[r2SCAN meta-GGA] Nb3Te4 (space group P63/m), (21-30) surface: γ_surf = 0.61 J/m²
[r2SCAN meta-GGA] Co2Ga3 (space group P-3m1), (0001)-oriented surface: γ_surf = 1.61 J/m²
[r2SCAN meta-GGA] MoIrSi (space group Pnma), (012) surface: γ_surf = 2.55 J/m²
[r²SCAN+rVV10] BiInTe2 (space group R-3m), (10-14)-oriented surface: γ_surf = 0.36 J/m²
[r2SCAN meta-GGA] Sc4Ir3 (space group R-3), (10-10) surface: γ_surf = 1.54 J/m²
[r2SCAN meta-GGA] Fe5B6 (space group Cmmm), (151)-oriented surface: γ_surf = 2.07 J/m²
[r²SCAN+rVV10] Bi2O2(SO4) (space group C2/c), (101)-oriented surface: γ_surf = 0.65 J/m²
[r2SCAN meta-GGA] calcium orthotellurate (Ca3TeO6) (space group R-3), (01-12)-oriented surface: γ_surf = 1.17 J/m²
[r2SCAN meta-GGA] Ca5La (space group P-6m2), (10-11)-oriented surface: γ_surf = 0.57 J/m²
[r2SCAN meta-GGA] Fe4AlGe (space group P3m1), (10-10)-oriented surface: γ_surf = 1.77 J/m²
[r2SCAN meta-GGA] FeBeB (space group Cmcm), (010)-oriented surface: γ_surf = 2.20 J/m²
[r2SCAN meta-GGA] Li2SbS3 (space group P-1), (010)-oriented surface: γ_surf = 0.21 J/m²
[r²SCAN+rVV10] NaTlS3 (space group Cmc21), (001) surface: γ_surf = 0.33 J/m²
[r2SCAN meta-GGA] SnSiTe3 (space group P-31m), (0001)-oriented surface: γ_surf = 0.05 J/m²
[r2SCAN meta-GGA] LiCaH (space group P4/nmm), (110)-oriented surface: γ_surf = 0.59 J/m²
[r2SCAN meta-GGA] copper(II) orthovanadate (Cu3V2O8) (space group P-1), (011)-oriented surface: γ_surf = 0.68 J/m²
[r2SCAN meta-GGA] MnPd3Zn12 (space group P4/mmm), (114)-oriented surface: γ_surf = 1.03 J/m²
[r2SCAN meta-GGA] L12 Fe3Ga (space group Pm-3m), (111)-oriented surface: γ_surf = 1.99 J/m²
[r2SCAN meta-GGA] CoCrO4 (space group Cmcm), (011) surface: γ_surf = 0.49 J/m²
[r2SCAN meta-GGA] CaB2C4 (space group Amm2), (100)-oriented surface (remark: may be polar): γ_surf = 1.42 J/m²
[r2SCAN meta-GGA] Fe6Si2B (space group P-62m), (21-31)-oriented surface: γ_surf = 2.37 J/m²
[r2SCAN meta-GGA] K2HgSnSe4 (space group I-42m), (110) surface: γ_surf = 0.23 J/m²
[r2SCAN meta-GGA] Ti2Sn3 (space group Cmce), (021) surface: γ_surf = 1.15 J/m²
[r2SCAN meta-GGA] strontium zinc niobate (Sr3ZnNb2O9) (space group P-3m1), (10-10)-oriented surface (remark: may be polar): γ_surf = 1.67 J/m²